RuO(Me-amd)* → RuO* + Me-amd* over Ru(10-11), Me-amd: N,N'-dimethylacetamidinate / r2SCAN+rVV10//rev-vdW-DF2 (remark: the same calculation in rev-vdW-DF2 missed its lab check) / activation barrier from the adsorbed reactant 0.65 eV
surface reaction Al(CH3)F2_ads → AlF2_ads + CH3_ads over Mo(321) / rev-vdW-DF2 (remark: this method missed its lab check) / activation barrier from the adsorbed reactant 0.09 eV / energy of the transition state relative to the gas-phase reactant -2.31 eV